DFT results

α-cristobalite SiO2(101) with 4.9 single silanols per nm², reaction O-H* + WCl6 → O-WCl5* + HCl (first ligand exchange), 1.63 nm² cell
functional: r²SCAN+rVV10
pre-reaction HOMO level of the slab relative to E<sub>vac</sub>: -8.31 eV
slab ε<sub>LUMO</sub> referenced to the vacuum level (before reaction): -1.59 eV
position of the slab's highest filled level on the vacuum scale following the reaction and release of any volatile product: -8.19 eV
vacuum-aligned lowest empty level of the slab after reaction and purge of any gaseous product: -5.99 eV

β-Si<sub>3</sub>N<sub>4</sub>(0001) surface with 6.0 NH<sub>2</sub>/nm² and 6.0 NH/nm², reaction N-AlMe(OiPr)* + N2H4 → N-Al(OiPr)(NHNH2)* + CH4 (co-reactant's ligand exchange; following N-H* + AlMe2(OiPr) → N-AlMe(OiPr)* + CH4; the grafted Al is bonded to one N and two NH2 of the surface), periodic cell with a 1.50 nm² cross section
functional: r²SCAN+rVV10
pre-reaction HOMO level of the slab relative to E<sub>vac</sub>: -4.58 eV
slab ε<sub>LUMO</sub> referenced to the vacuum level (before reaction): -0.76 eV
position of the slab's highest filled level on the vacuum scale following the reaction and release of any volatile product: -4.27 eV
vacuum-aligned lowest empty level of the slab after reaction and purge of any gaseous product: -0.59 eV

Ge(111), with one H on each top Ge atom, etch step (*Ge)GeH2Cl → *GeCl + GeH2(g) (GeH2 leaving), 1.25 nm² cell
functional: r²SCAN+rVV10
remark: its k-points omit Γ, so the gap may be too wide
E<sub>HOMO</sub> (slab, before reaction, vs. vacuum): -4.93 eV
position of the slab's lowest empty level prior to reaction, with the vacuum level set to zero: -3.44 eV
highest occupied orbital energy ε<sub>HOMO</sub> of the slab relative to E<sub>vac</sub> (post-step, any volatile product removed): -4.99 eV
lowest unoccupied eigenvalue of the reacted slab, referenced to the vacuum level, with no gas-phase products present: -3.50 eV